Simulation summary

Q: What does rVV10 give for a substitutional arsenic impurity at the oxygen site (As_O) (2-fold site) in CuSiO3 [Pmma] (1 of 24 replaced) (remark: not the ground state)?
A: The substitutional energy is 5.6 eV.

Task: estimate the vdW-DF3-opt1 result for a (10-10) slab of Ni6Zn2Ge (thickness ≈ 12 Å, indices referred to the ordered cell).
Answer: electron work function 5.1 eV

Q: What does HSE06 give for a neutral arsenic vacancy (V_As) in Nb6FeAs2 [P31m] (supercell of 27 atoms)?
A: The average DOS within approximately ±0.4 eV of the Fermi level is 0.508 states/eV per atom.

Task: estimate the HSE06 result for a neutral sulfur vacancy (V_S) (site 1 of 2) in Zr6B2CS3 [P-1] (36-site supercell, all Δμ = 0 relative to the elemental phases) (remark: doubtful: it includes the strain energy of another functional's geometry).
Answer: formation energy E_f 3.8 eV